Computed values

When C3H6O in P21/c (at 1.5 GPa) is calculated with HSE06+D3(BJ), the calculated direct gap E_g,dir is 5.264 eV and the direction-averaged hole mass m_h (harmonic mean) is 5.027 m_e.